Calculations on an O atom (bonded to 3 In; 3.49 Å from the defect) at an O vacancy holding two H (charge +2; as one H on metal and a hydroxyl; the missing O was bonded to 1 In, 1 Ga and 2 Zn; nearest metals Zn at 1.8 Å, Zn at 2.0 Å, Ga at 2.2 Å, In at 2.9 Å and Zn at 3.3 Å) in a-InGaZnO (In:Ga:Zn = 2:1:2) with LAK on r2SCAN geometries (remark: such values missed their lab check; a learned potential made the glass) yield a quadrupole coupling C_Q of ¹⁷O of 3.68 MHz.
With LAK on r2SCAN geometries, we obtain for an O atom (neighbours In at 2.04 Å (which has 6 O), In at 2.14 Å (5 O), In at 2.15 Å (7 O); 3.4 Å from the defect) at an O vacancy (charge 0; the missing O was bonded to 1 In and 2 Ga; nearest metals Ga at 1.4 Å, Ga at 1.6 Å, In at 2.6 Å, In at 3.8 Å and In at 3.9 Å) in amorphous In-Ga mixed oxide with a molar In-to-Ga ratio of 1:1 (remark: such values missed their lab check; a learned potential made the glass; the sign means little, as η is near 1) a quadrupole coupling C_Q of ¹⁷O of 2.20 MHz and a field-gradient asymmetry η of 0.95.
Calculations on an O atom (bonded to 3 In and 1 Ga; 2.55 Å from the defect) at interstitial H (charge +1; as a hydroxyl; nearest metals In at 2.4 Å, In at 2.5 Å, Ga at 2.6 Å, In at 2.8 Å and In at 3.0 Å) in a-InGaZnO (In:Ga:Zn = 2:1:1) with HSE06 on r2SCAN geometries (remark: such values missed their lab check; a learned potential made the glass) yield a quadrupole coupling C_Q of ¹⁷O of 1.78 MHz.
Calculations on an O atom (bonded to 2 Ga; to 3 Ga without the defect; 1.85 Å from the defect) at an O vacancy (charge +2; the missing O was bonded to 3 Ga; nearest metals Ga at 2.1 Å, Ga at 2.6 Å, Ga at 2.7 Å, Ga at 3.1 Å and Ga at 3.4 Å) in amorphous In-Ga mixed oxide with a molar In-to-Ga ratio of 1:5 with DFT-r2SCAN (remark: such values missed their lab check; a learned potential made the glass; includes a lasting rearrangement of the glass) yield a quadrupole coupling C_Q of ¹⁷O of -6.92 MHz and a field-gradient asymmetry η of 0.55.
Calculations on an O atom (bonded to 3 In and 2 Zn; to 3 In and 1 Zn without the defect; 2.37 Å from the defect) at an O vacancy (charge 0; the missing O was bonded to 2 In and 2 Zn; nearest metals Zn at 2.1 Å, In at 2.3 Å, Zn at 2.3 Å, In at 2.5 Å and Zn at 2.9 Å) in a-InGaZnO (In:Ga:Zn = 5:1:6) with DFT-r2SCAN (remark: such values missed their lab check; a learned potential made the glass; it may ionize in a larger cell) yield a quadrupole coupling C_Q of ¹⁷O of 2.15 MHz and a field-gradient asymmetry η of 0.65.
Calculations on an O atom (bonded to 1 In, 1 Ga and 2 Zn; 2.74 Å from the defect) at interstitial H (charge -1; as H on metal; nearest metals Zn at 1.6 Å, Zn at 1.8 Å, In at 2.7 Å, In at 2.7 Å and Zn at 3.2 Å) in InGaZnO4 with an amorphous structure with LAK on r2SCAN geometries (remark: such values missed their lab check; a learned potential made the glass; usually not the lowest form at this charge; includes a lasting rearrangement of the glass) yield a quadrupole coupling C_Q of ¹⁷O of 2.81 MHz.
Calculations on an O atom (neighbours In at 2.07 Å (which has 4 O), In at 2.14 Å (6 O), In at 2.17 Å (6 O); 1.89 Å from the defect) at an O vacancy holding one H (charge +1; as H on metal; the missing O was bonded to 3 In; nearest metals In at 2.1 Å, In at 2.1 Å, In at 2.1 Å, Ga at 3.5 Å and In at 3.8 Å) in amorphous In-Ga-Zn oxide (In:Ga:Zn = 3:1:1) with HSE06 on r2SCAN geometries (remark: such values missed their lab check; a learned potential made the glass) yield a quadrupole coupling C_Q of ¹⁷O of 4.82 MHz and a field-gradient asymmetry η of 0.59.
With LAK on r2SCAN geometries, we obtain for an O atom (bonded to 2 In and 1 Ga; 3.44 Å from the defect) at an O vacancy holding two H (charge +2; as one H on metal and a hydroxyl; the missing O was bonded to 3 In; nearest metals In at 1.8 Å, In at 2.3 Å, In at 2.3 Å, In at 3.2 Å and In at 3.6 Å) in a-InGaZnO (In:Ga:Zn = 10:1:1) (remark: such values missed their lab check; a learned potential made the glass) a quadrupole coupling C_Q of ¹⁷O of 5.72 MHz.
Calculations on an O atom (bonded to 2 In and 2 Zn at 1.97 to 2.16 Å) in amorphous In-Zn mixed oxide with a molar In-to-Zn ratio of 1:1 (quenched, defect-free, sample ID 3) with LAK on r2SCAN geometries (remark: such values missed their lab check; a learned potential made the glass) yield a quadrupole coupling C_Q of ¹⁷O of -3.10 MHz.
Calculations on an O atom (bonded to 1 Ga and 3 Zn; 3.40 Å from the defect) at an O vacancy holding one H (charge +1; as H on metal; the missing O was bonded to 1 In and 2 Zn; nearest metals Zn at 1.8 Å, Zn at 1.9 Å, In at 2.8 Å, Zn at 2.8 Å and Zn at 3.3 Å) in a-InGaZnO (In:Ga:Zn = 1:1:2) with HSE06 on r2SCAN geometries (remark: such values missed their lab check; a learned potential made the glass; the sign means little, as η is near 1) yield a quadrupole coupling C_Q of ¹⁷O of -3.04 MHz.
Calculations on an O atom (bonded to 1 In, 1 Ga and 2 Zn; 3.32 Å from the defect) at an O vacancy (charge +2; the missing O was bonded to 1 In, 1 Ga and 1 Zn; nearest metals Zn at 2.0 Å, Ga at 2.5 Å, In at 2.5 Å, Zn at 3.2 Å and Ga at 3.6 Å) in amorphous In-Ga-Zn oxide (In:Ga:Zn = 4:2:3) with DFT-r2SCAN (remark: such values missed their lab check; a learned potential made the glass) yield a quadrupole coupling C_Q of ¹⁷O of 3.50 MHz and a field-gradient asymmetry η of 0.59.
With DFT-r2SCAN, we obtain for an O atom (bonded to 2 In and 1 Ga at 1.90 to 2.17 Å) in amorphous In-Ga mixed oxide with a molar In-to-Ga ratio of 3:1 (quenched, defect-free, sample ID 4) (remark: such values missed their lab check; a learned potential made the glass) a quadrupole coupling C_Q of ¹⁷O of 6.30 MHz and a field-gradient asymmetry η of 0.37.